RPBE//rev-vdW-DF2 predicts that atomic F adsorbed on Mo(110) precovered with 10.7 C per nm² (1.12 nm² cell) (remark: the same calculation in rev-vdW-DF2 missed its lab check on clean surfaces; the surface itself rearranges; the layer rearranges into a lower form than its reference; may include a further rebuilding of the surface) has an energy of adsorption (negative = exothermic) of -5.28 eV and an adsorption energy difference from the bare surface (positive if weaker) of -0.67 eV.
RPBE-D3//r2SCAN+rVV10 gives Ti(OiPr)4 adsorbed on hydroxylated monoclinic HfO2(-111), with 2.3 terminal OH and 2.3 bridging OH per nm² (intact molecule, surface coverage 0.57 nm^-2) (remark: not checked against measurements) an adsorption energy, defined as E(adsorbate/surface) − E(surface) − E(free adsorbate) of -2.44 eV.
r2SCAN+rVV10 predicts that AlMeCl2 adsorbed on Si(100)-(2×1), with one H on each dimer atom (intact molecule, surface coverage 0.85 nm^-2) (remark: not checked against measurements; counts from the monomer, though the vapour can be largely dimers) has an adsorption energy, defined as E(adsorbate/surface) − E(surface) − E(free adsorbate) of -0.67 eV.
r2SCAN+rVV10 gives OH adsorbate on the clean (111) surface of platinum (intact molecule, surface coverage 0.94 nm^-2) (remark: this method missed its lab check; the program warned about an electronic state) an adsorption energy, defined as E(adsorbate/surface) − E(surface) − E(free adsorbate) of -2.33 eV.
r2SCAN+rVV10 predicts that SiMe3(NHSiMe3) adsorbed on bare Ir(111) (intact molecule, surface coverage 0.98 nm^-2) (remark: this method missed its lab check; at best metastable, as a reacted form is lower in r2SCAN+rVV10) has an adsorption energy, defined as E(adsorbate/surface) − E(surface) − E(free adsorbate) of -0.98 eV.
RPA+rSE@PBEsol//r2SCAN+rVV10 gives adsorption of SiH4 on fluorinated anatase TiO2(101) bearing 5.2 terminal and 5.2 bridging F per nm² (intact molecule, surface coverage 0.86 nm^-2) (remark: not checked against measurements) an adsorption energy, defined as E(adsorbate/surface) − E(surface) − E(free adsorbate) of -0.20 eV.
r2SCAN+rVV10 gives Mn(EtCp)2 adsorbed on hydroxylated α-Al2O3(0001), with 15.3 bridging OH per nm² (intact molecule, surface coverage 0.73 nm^-2) (remark: not checked against measurements) an adsorption energy, defined as E(adsorbate/surface) − E(surface) − E(free adsorbate) of -1.03 eV.
ωB97M-V//r2SCAN+rVV10 predicts that NH3 adsorbed on silanol-terminated α-quartz SiO2(0001), 9.7 geminal Si–OH nm⁻² (intact molecule, surface coverage 0.70 nm^-2) (remark: the same calculation in r2SCAN+rVV10 missed its lab check) has an adsorption energy, defined as E(adsorbate/surface) − E(surface) − E(free adsorbate) of -0.48 eV.
rev-vdW-DF2 gives Si-terminated PtSi(011) slab (axes b < a < c) carrying adsorbed SiH3I (remark: this method missed its lab check) an energy of adsorption (negative = exothermic) of -0.47 eV and a formation energy (gas-phase references: SiH4, HI, H2) of -1.13 eV.
ωB97M-V//r2SCAN+rVV10 predicts that fluorine adatom on the clean MgO (100) surface (at an adsorbate coverage of 0.71 per square nanometre) (remark: not checked against measurements) has an adsorption energy, defined as E(adsorbate/surface) − E(surface) − E(free adsorbate) of -1.05 eV and an adsorption energy with respect to 1/2 F2(g) of -0.23 eV.
RPA@PBEsol//r2SCAN+rVV10 gives H2S on clean Si0.5Ge0.5(100)-p(2×2) with buckled dimers (intact molecule, surface coverage 0.82 nm^-2) (remark: this method missed its lab check; one random arrangement of the alloy; at best metastable, as a reacted form is lower in r2SCAN+rVV10) an adsorption energy, defined as E(adsorbate/surface) − E(surface) − E(free adsorbate) of -0.78 eV.
r2SCAN+rVV10 predicts that tricarbonyl(1,3-cyclohexadiene)ruthenium adsorbed on β-Si3N4(0001) with 6.0 F and 6.0 NH per nm² (intact molecule, surface coverage 0.67 nm^-2) (remark: not checked against measurements) has an adsorption energy, defined as E(adsorbate/surface) − E(surface) − E(free adsorbate) of -0.67 eV.
HSE06-D3//r2SCAN+rVV10 predicts that GaMe3 adsorbed on fluorinated β-Ga2O3(010), with 2.9 terminal F and 8.7 bridging F per nm² (coverage 0.73 per nm², intact) (remark: not checked against measurements; partly dissociated, with a bond stretched by over 18%; the surface is metastable, as it has a lower form; at best metastable, as a reacted form is lower in r2SCAN+rVV10) has an adsorption energy, defined as E(adsorbate/surface) − E(surface) − E(free adsorbate) of -1.22 eV.
ωB97M-V//r2SCAN+rVV10 predicts that SiHMe3 adsorbed on bare monoclinic ZrO2(-111) (intact molecule, surface coverage 0.75 nm^-2) (remark: not checked against measurements; at best metastable, as a reacted form is lower in r2SCAN+rVV10) has an adsorption energy, defined as E(adsorbate/surface) − E(surface) − E(free adsorbate) of -0.92 eV.
rev-vdW-DF2//r2SCAN+rVV10 predicts that AsH3 adsorption on clean Ia-3 Y2O3(111) (intact molecule, surface coverage 0.52 nm^-2) (remark: not checked against measurements; at best metastable, as a reacted form is lower in r2SCAN+rVV10) has an adsorption energy, defined as E(adsorbate/surface) − E(surface) − E(free adsorbate) of -0.48 eV.
optB88-vdW//rev-vdW-DF2 predicts that HCHO on Mo/N-terminated β-Mo2N(001) (remark: the same calculation in rev-vdW-DF2 missed its lab check) has an energy of adsorption (negative = exothermic) of -2.27 eV and a formation energy (gas-phase references: CH4, H2O, H2) of -0.01 eV.
r2SCAN+rVV10//rev-vdW-DF2 gives Si3H8 on Si-terminated tetragonal MoSi2(112) with 16.9 preadsorbed Si atoms/nm² (surface cell area 1.24 nm²) (remark: the same calculation in rev-vdW-DF2 missed its lab check on clean surfaces; the surface itself rearranges; the layer rearranges into a lower form than its reference; the layer has a lower arrangement that the search missed) an energy of adsorption (negative = exothermic) of -0.63 eV and an adsorption energy difference from the bare surface (positive if weaker) of -0.11 eV.
rev-vdW-DF2//r2SCAN+rVV10 predicts that CF3COOH adsorbed on 4H-SiC(0001), with one OH on each top Si atom (coverage 1.02 per nm², intact) (remark: not checked against measurements; an idealized termination) has an adsorption energy, defined as E(adsorbate/surface) − E(surface) − E(free adsorbate) of -0.63 eV.
rev-vdW-DF2 predicts that Hf(OEt)4 adsorbed on bare Co(0001) (intact molecule, surface coverage 0.68 nm^-2) (remark: the same calculation in r2SCAN+rVV10 missed its lab check; counts from the monomer, though the vapour can be largely dimers) has an adsorption energy, defined as E(adsorbate/surface) − E(surface) − E(free adsorbate) of -1.86 eV.
RPBE//rev-vdW-DF2 predicts that RuO3* on Ru(0001) (remark: the same calculation in rev-vdW-DF2 missed its lab check) has an energy of adsorption (negative = exothermic) of -3.56 eV and a formation energy referenced to solid Ru and gas-phase H2O and H2 of 1.96 eV.
rev-vdW-DF2//r2SCAN+rVV10 predicts that SiH3(NMe2) adsorbed on bare bixbyite In2O3(111) (intact molecule, surface coverage 0.56 nm^-2) (remark: not checked against measurements; partly dissociated, with a bond stretched by over 18%; at best metastable, as a reacted form is lower in r2SCAN+rVV10) has an adsorption energy, defined as E(adsorbate/surface) − E(surface) − E(free adsorbate) of -1.15 eV.
HSE06-D3//r2SCAN+rVV10 predicts that EtNH2 adsorbed on bare Ge(100), with buckled dimers (p(2×2)) (intact molecule, surface coverage 0.78 nm^-2) (remark: the same calculation in r2SCAN+rVV10 missed its lab check) has an adsorption energy, defined as E(adsorbate/surface) − E(surface) − E(free adsorbate) of -1.58 eV.